[r2SCAN+rVV10] Mg2Be17(10-11) surface (R-3m): WF = 4.29 eV
[r2SCAN+rVV10] VCl3·6H2O (R-3c): average surface energy of the equilibrium crystal shape = 0.27 J m-2, percentage of total facet area from the dominant form in the equilibrium morphology = 58 %, degree of flatness of the equilibrium particle shape = 1, degree of elongation of the equilibrium particle shape = 1.09, Wulff shape sphericity Ψ = 0.902, nanoparticle formation energy (size 5 nm) = -1.197 eV per atom
[r2SCAN] MnCoB3 (Cmcm): elastic shear modulus = 165 GPa, E = 404 GPa
[r2SCAN+U] Zn2V3O8 (P31c): bulk modulus B_0 = 157 GPa